Computed values

tetragonal In₂TeS₄ (space group #87)
functional: GGA-PBEsol
static dielectric constant ε0: 16.9

monoclinic Hf₂Se₃Te (space group #8)
functional: rVV10
wavenumber of the lowest-lying optical phonon at the Brillouin zone centre (negative if imaginary): 50.39 cm-1